{"compound": "zirconium ditelluride", "space_group": "P3̄m1", "system": "2D sheet, 4-layer slab", "method": "DFT-LDA", "density of states within about 0.2 eV of the Fermi energy [states/eV per atom]": 0.342}
{"compound": "CdHgSTe", "space_group": "P3m1", "system": "neutral Hg vacancy, 36-atom cell", "method": "DFT (PBE)", "mean outward NN displacement Δr around the defect [Å]": -0.028, "maximum displacement of a host atom from its unrelaxed position [Å]": 0.257}